r2SCAN ΔSCF on r2SCAN+rVV10 geometries gives a surface Zr atom (bonded to 6 O, and to O of the adsorbate; 1.3 Å below the adsorbate-free surface's top heavy atom) beside intact adsorbed CF3COOH on clean m-ZrO₂(-111) (coverage = 0.75/nm2) (remark: its lab check passed, but had no case like this; at best metastable, as a reacted form is lower; a bond of the surface opens; less sure for a transition metal in a compound) a core-level Zr 3d5/2 binding-energy shift (relative to the substrate's own line) of 0.15 eV, an initial-state part of the Zr 3d5/2 shift (relative to the substrate's own line) of 0.00 eV and a final-state (screening) part of the Zr 3d5/2 shift (relative to the substrate's own line) of 0.15 eV.

HSE06 ΔSCF on r2SCAN+rVV10 geometries gives a Zr atom (in C9H17N2Zr; bonded to 2 N and 5 C, and to 2 F of the surface) of reacted ZrCp(NMe2)3 (split into C9H17FN2Zr (with F from the slab, on F) and C2H6N (on Si)) on dimerized Si(100) (2×1) with a monolayer of F, one on each dimer atom (coverage = 0.85/nm2) (remark: not checked against measurements; other products may be lower; less sure for a transition metal in a compound) a core-level Zr 3d5/2 binding-energy shift (relative to Zr bonded to 3 N and 5 C in gaseous ZrCp(NMe2)3) of 0.98 eV.

RPBE ΔSCF on r2SCAN+rVV10 geometries gives a Zr atom (bonded to 3 N, H and 2 C, and to W of the surface) of intact adsorbed ZrCp(NMe2)3 on clean (110) surface of tungsten (coverage = 0.88/nm2) (remark: not checked against measurements; partly dissociated, with a bond stretched by over 18%; less sure for a transition metal in a compound) a core-level Zr 3d5/2 binding-energy shift (relative to Zr bonded to 3 N and 5 C in gaseous ZrCp(NMe2)3, after adding the adsorbate-free surface's work function) of -0.65 eV.

PBEsol ΔSCF on r2SCAN+rVV10 geometries predicts that a Zr atom (in C6H18N3Zr; bonded to 3 N, and to 3 O of the surface) of the adsorbed product of the step O-H* + Zr(NMe2)4 → O-Zr(NMe2)3* + HNMe2 on amorphous HfO2 with 6.7 OH per nm² (coverage 0.84 per nm²) (remark: not checked against measurements; one small patch, and a learned potential made the glass; the product may have lower forms; less sure for a transition metal in a compound) has a core-level Zr 3d5/2 binding-energy shift (relative to Zr bonded to 4 N in gaseous Zr(NMe2)4) of -0.35 eV.

HSE06 ΔSCF on r2SCAN+rVV10 geometries predicts that a Zr atom (in C11H24N3Zr; bonded to 3 N and 5 C, and to O of the surface) of reacted ZrCp(NMe2)3 (turned into C11H24N3Zr (with H from the slab, on O)) on a-Al₂O₃ (7.2 OH/nm²) (coverage = 0.45/nm2) (remark: not checked against measurements; one small patch, and a learned potential made the glass; the surface is metastable, as it has a lower form; other products may be lower; less sure for a transition metal in a compound) has a core-level Zr 3d5/2 binding-energy shift (relative to Zr bonded to 3 N and 5 C in gaseous ZrCp(NMe2)3) of 0.88 eV.

PBEsol ΔSCF on r2SCAN+rVV10 geometries gives a Zr atom (in a molecule with no bond to the surface; bonded to 4 N) of intact adsorbed Zr(NMe2)4 on α-cristobalite SiO₂(101) surface with 2.4 OSi(CH3)3 and 2.4 OH groups per nm² (coverage = 0.61/nm2) (remark: not checked against measurements; one of several forms of this termination; less sure for a transition metal in a compound) a core-level Zr 3d5/2 binding-energy shift (relative to Zr bonded to 4 N in gaseous Zr(NMe2)4) of -0.66 eV.